Calculations on Cd (single atom) / free-standing 1L h-BN with one V_B with RPBE on r2SCAN+rVV10 geometries (remark: the same calculation in r2SCAN+rVV10 missed its lab check) yield a maximum binding energy over all sites, relative to the free atom (positive = bound) of 2.19 eV, a saddle-point energy for permeation relative to the free atom of -0.37 eV, a relative energy of the deepest site (zero: adatom on pristine sheet) of -2.31 eV and a ΔE<sub>TS</sub> for passing through the sheet (ref. adatom on pristine sheet) of -0.49 eV.
Calculations on a water molecule taken up intact or as two OH groups by an amorphous oxide of indium, gallium and zinc in the atomic ratio 1:1:4 (at a site beside a void where it rests at charge 0 as two hydroxyls, with O bonded to Ga at 1.88 Å, Zn at 2.04 Å, Zn at 2.30 Å, and O bonded to Zn at 1.93 Å, Zn at 1.99 Å) with DD-PBE0 (remark: a learned potential made the glass; not checked against measurements, and a related check on crystals missed; one site in one model) yield an E<sub>2OH</sub> − E<sub>molecule</sub> of -0.18 eV.